Calculated properties

When ordered Ge0.5Si2.5N4 (Pm) (uniaxially strained by +1.6% along [100], zero transverse strain) is calculated with PBE (remark: doubtful), the strain energy is 3.032 meV per atom.